Computed values

We ran DFT-r2SCAN on Nᵢ diffusion in Pd₂Si in P6̄2m (N surrounded by 2 Si and 3 Pd at the rate-determining saddle point for three-dimensional diffusion) and found that its N vibrational energy ħω (lowest of three modes, frozen host lattice) is 51 meV, its intermediate ħω of the three localized N modes in a rigid host lattice is 63 meV and its highest vibrational mode energy ħω of N (host atoms fixed) is 65 meV.

When a surface Mo atom (bonded to 10 Mo, and to Cl of the adsorbate; level with the adsorbate-free surface's top heavy atom; one of 7 alike) beside the adsorbed product of the step WCl5 → WCl4* + Cl* on clean Mo(110) (coverage = 0.89/nm2) is calculated with r2SCAN on r2SCAN+rVV10 geometries (remark: the product may have lower forms), the Bader charge on Mo in the ground state is 0.04 e, the Mo Bader charge (core-hole state, incl. hole charge) is -0.38 e and the initial-state Mo 3d5/2 CLS range over like atoms (max − min) is 0.30 eV.